formula  case  method  remark  result
4H-SiC(0001) slab whose top Si atoms each carry one OH  ordered monolayer of the silanetriol C11H27NO3Si (O-H* + R-Si(OH)3 → O-Si(OH)2R* + H2O, R = 11-aminoundecyl), coverage 3.49 molecules nm⁻², 2 per surface cell  rev-vdW-DF2  not checked against measurements; on the hexagonally stacked one of this polytype's two terraces; the silanes aren't cross-linked  monolayer formation energy per molecule from the uncoated substrate and the vapor (negative values favorable) -1.33 eV; monolayer formation energy per unit area from the uncoated surface and the gas (negative if favourable) -4.6 eV/nm²
bare Al(111) substrate  ordered monolayer of the phosphonic acid C6H7O3P (R-PO(OH)2 → RPO3* + H2, R = phenyl), coverage 4.15 molecules nm⁻², 2 per surface cell  optB88-vdW on rev-vdW-DF2 geometries  not checked against measurements; a thicker slab binds a little more weakly  monolayer formation energy per molecule from the uncoated substrate and the vapor (negative values favorable) -3.87 eV